Computed values

1. ZnBaO₂ in P3₁21: r2SCAN percent a-axis strain at 1% volumetric strain 0.32, percent c-axis strain at 1% volumetric strain 0.37
2. VCsP₂S₇ in C2: r2SCAN and HSE06 elastic stiffness constant C46 -0.6 GPa
3. InAuYb in P6̄2m: r2SCAN single-axis rms displacement u_rms (Yb, 298 K) 0.099 angstrom, single-axis rms displacement u_rms (Au, 298 K) 0.101 angstrom, single-axis rms displacement u_rms (In, 298 K) 0.100 angstrom
4. In₅AgTe₈ in P4̄2m: r2SCAN+rVV10 and r2SCAN position of the strongest infrared absorption band 171 cm-1, integrated molar absorption coefficient of the strongest IR band 469 km/mol, summed IR intensity ΣI_IR 1780 km/mol, maximum polar-mode LO frequency ω_LO 191 cm-1
5. CoSrN₃ in C2/m: r2SCAN nearest-neighbour spacing d(N–N) 1.16 angstrom, first-neighbor distance r(Co–N) 1.69 angstrom, first-neighbor distance r(Sr–N) 2.57 angstrom
6. AuNiHf in I4mm: r2SCAN ħΩ_p 4.4 eV, v_F,rms 0.59 ×10⁶ m/s, total density of states at E_F (spin up + spin down) 0.34 per eV per atom, dimensionless electron–phonon coupling (EPC) strength λ 0.22, transport electron-phonon coupling constant 0.23, λ_tr-weighted median phonon energy 15 meV
7. GaInZnTe₂Se₂ in P1, conduction electrons: r2SCAN+SOC Seebeck coefficient at 300 K and a carrier concentration of 1e+18 cm⁻³ -265 uV/K, Seebeck coefficient at 300 K and a carrier concentration of 1e+19 cm⁻³ -104 uV/K, Seebeck coefficient at 300 K and a carrier concentration of 1e+20 cm⁻³ -61 uV/K
8. FeAsTe in P21/c: r2SCAN volume per atom 18 Å^3/atom
9. ScGa(BO3)2 in R-3, at 300 K: r2SCAN lattice thermal conductivity (κ_l) along [100] 15 W/m-K, lattice contribution to the b-axis thermal conductivity 15 W/m-K, c-axis phonon thermal conductivity k_ph 13 W/m-K
10. Au₂NiF₈ in P2₁/c: r2SCAN+U and HSE06 maximum polar-mode LO frequency ω_LO 654 cm-1
11. Sc₃AsTe₃ in P6₃/m: r2SCAN+rVV10 single-axis rms displacement u_rms (Sc, 0 K) 0.048 angstrom, single-axis rms displacement u_rms (As, 0 K) 0.041 angstrom, single-axis rms displacement u_rms (Te, 0 K) 0.039 angstrom
12. SnCuDy in P6₃mc: HSE06 σ_a/τ (undoped, 300 K) 130 ×10¹⁸ per Ω m s, σ_a/τ (undoped, 600 K) 130 ×10¹⁸ per Ω m s, σ_a/τ (undoped, 900 K) 130 ×10¹⁸ per Ω m s, σ_cc/τ at zero doping and T = 300 K 44 ×10¹⁸ per Ω m s, σ_cc/τ at zero doping and T = 600 K 45 ×10¹⁸ per Ω m s, σ_cc/τ at zero doping and T = 900 K 47 ×10¹⁸ per Ω m s
13. HgK₂O₂ in I4/mmm, conduction electrons: r2SCAN+SOC Seebeck coefficient at 600 K and a carrier concentration of 1e+18 cm⁻³ -698 uV/K, Seebeck coefficient at 600 K and a carrier concentration of 1e+19 cm⁻³ -500 uV/K, Seebeck coefficient at 600 K and a carrier concentration of 1e+20 cm⁻³ -302 uV/K, Seebeck coefficient at 600 K and a carrier concentration of 1e+21 cm⁻³ -110 uV/K
14. Re₂Th₂Si₂C in C2/m: HSE06+SOC Seebeck coefficient at zero doping and 300 K with 1/τ(E) ∝ DOS(E) 14 uV/K, Seebeck coefficient at zero doping and 600 K with 1/τ(E) ∝ DOS(E) 2 uV/K, Seebeck coefficient at zero doping and 900 K with 1/τ(E) ∝ DOS(E) -2 uV/K
15. Fe3Ge in Pm-3m: r2SCAN F_vib(50 K) 37 meV/atom, F_vib(100 K) 35 meV/atom, F_vib(200 K) 21 meV/atom, F_vib(298 K) -3 meV/atom, F_vib(600 K) -120 meV/atom, F_vib(1000 K) -334 meV/atom
16. delafossite CuTaN2 in R-3m: HSE06+SOC Seebeck coefficient at zero doping and 900 K with 1/τ(E) ∝ DOS(E) 568 uV/K
17. ordered In₀.₈₇₅Al₀.₁₂₅Sb in F4̄3m: r2SCAN+rVV10 and r2SCAN (remark: signs depend on the cell's orientation) piezoelectric coefficient d14 4.3 pC/N
18. ordered Mg₀.₂₅Hg₀.₂₅Zn₀.₅Se in I4̄2m: r2SCAN+rVV10 and r2SCAN largest squared electromechanical coupling factor for thickness-shear vibration 2.2 %, highest transverse thin-film piezoelectric coefficient e_31,f 0.26 C/m², largest energy harvesting figure of merit e_31,f²/ε 0.7 GPa
19. Ge₂SbSe₃ in P2₁/m: r2SCAN+rVV10 electronic density of states N(E_F) with SO coupling 0.22 per eV per atom
20. kaolinite Al₂Si₂O₉H₄: r2SCAN+rVV10 and r2SCAN (remark: signs depend on the cell's orientation) piezoelectric matrix element e21 (stress-charge form) -0.08 C/m², piezoelectric matrix element e22 (stress-charge form) 0.03 C/m², piezoelectric matrix element e23 (stress-charge form) 0.01 C/m², piezoelectric matrix element e24 (stress-charge form) 0.10 C/m², piezoelectric matrix element e25 (stress-charge form) -0.04 C/m², piezoelectric matrix element e26 (stress-charge form) 0.11 C/m²
21. M'-type TaLuO₄, temp. 600 K: r2SCAN median mean free path of heat-carrying phonons 4.3 nm, median v_g of heat-carrying phonons 2.5 km/s, median relaxation time τ of the heat carriers 2.1 ps
22. CaSn5Se6 in C2/m, electrons: HSE06+SOC peak τ-scaled power factor σS²/τ at 300 K under the constraint abs(S) ≥ 100 μV K⁻¹ 7.6 ×10¹⁰ W/(m K² s)
23. In₃Pt₂NiSc₃ in P6̄2m: r2SCAN superconducting gap Δ 0.22 meV, relative width of the superconducting gap distribution 60 %, London penetration depth λ_L 62 nm, coherence length in the superconducting state 240 nm, renormalized Sommerfeld coefficient γ_0(1 + λ_ep) 26 mJ/(K² mol of formula units), total density of states at E_F (spin up + spin down) 0.78 per eV per atom
24. Ca3Rh(CN)3 in P63/m: r2SCAN+SOC (remark: The undoped crystal's own electrons and holes change the coefficient by 10 μV/K or more up to 10¹⁸ per cm³ at 600 K and up to 10¹⁹ at 900 K, and the second set's often at heavier doping and lower temperature too. Those values, of which some even have their sign reversed, hang on the gap, and on giving electrons and holes the same relaxation time. r2SCAN usually makes a gap too narrow. HSE06 gives these bands a gap of 1.29 eV) Seebeck coefficient at zero doping and 600 K with 1/τ(E) ∝ DOS(E) -691 uV/K, Seebeck coefficient at zero doping and 900 K with 1/τ(E) ∝ DOS(E) -467 uV/K
25. RbI₂ in I4/mmm: r2SCAN+rVV10 (remark: without LO-TO splitting) highest optical phonon frequency at Γ 160 cm-1
26. Sc(HCO₂)₃ in R3̄c: r2SCAN and r2SCAN+rVV10 static dielectric constant ε_0 6
27. pyrite-type RuSe₂: r2SCAN (remark: without LO-TO splitting) highest optical phonon frequency at Γ 276 cm-1
28. Ca2ZnO3 in Cmc21, at 300 K: r2SCAN cubic anharmonic force as a percentage of the harmonic force at classical thermal displacements 20, percent 4-phonon contribution to τ⁻¹ of heat-carrying phonons 5, percentage of κ_lat carried by phonon coherences 3
29. Ba3Mg2As4 in C2/m, at 300 K: r2SCAN+rVV10 grain-interior phonon thermal conductivity parallel to a at 100 nm grain size 1.4 W/m-K, b-axis lattice thermal conductivity of a single 100 nm grain 2.4 W/m-K, κ_L along c in a single 100 nm grain 1.2 W/m-K
30. CoVSi in F4̄3m: r2SCAN F_vib(50 K) 54 meV/atom, F_vib(100 K) 54 meV/atom, F_vib(200 K) 46 meV/atom, F_vib(298 K) 30 meV/atom, F_vib(600 K) -59 meV/atom, F_vib(1000 K) -234 meV/atom
31. IrPTe in Pbca, temp. 600 K: r2SCAN grain-interior phonon thermal conductivity parallel to a at 100 nm grain size 7.9 W/m-K, b-axis lattice thermal conductivity of a single 100 nm grain 8.2 W/m-K, κ_L along c in a single 100 nm grain 5.2 W/m-K
32. LaGeS₃ in P2₁/c, free holes: HSE06+SOC Seebeck coefficient at 900 K and a carrier concentration of 1e+18 cm⁻³ 670 uV/K, Seebeck coefficient at 900 K and a carrier concentration of 1e+19 cm⁻³ 472 uV/K, Seebeck coefficient at 900 K and a carrier concentration of 1e+20 cm⁻³ 278 uV/K, Seebeck coefficient at 900 K and a carrier concentration of 1e+21 cm⁻³ 108 uV/K